Crystal  Symmetry  Theory  Atomic volume [A^3/atom]
Rb2CaZnF6  Fm-3m  PET-MAD-S 1.6 (machine-learned potential)  15.6
SrMgAgSn2  I-4m2  HSE03  26.8
La4N2O3  C2/m  PET-OMat-S+D3(BJ) (machine-learned potential)  19.0
Au7Rh  Fm-3m  r²SCAN  17.0
BaSrZnSi  R3m  GGA-PBEsol  33.2
CaYS2  P4/mmm  PET-OMAD-S (machine-learned potential)  21.0
La3Tl2Ga  P-3m1  r²SCAN  30.0
V3Pd6Zn2Cd  Cmmm  GGA-PBEsol  14.2